formula & symmetry & case & functional & result \\
\hline
Al4TeSeS2 & P3m1 & neutral S vacancy (site 2 of 2), 72-atom cell & HSE06 & computed largest spacing between adjacent energy levels near the Fermi level 0.940 eV; computed E_LUMO − E_HOMO 0.940 eV \\
RuAl & P4/mmm & Ga substituting for Al, under -2.4% of biaxial strain in the (001) plane, 1 in 16 & GGA-PBE & density of states within about 0.4 eV of the Fermi energy 0.704 states/eV per atom \\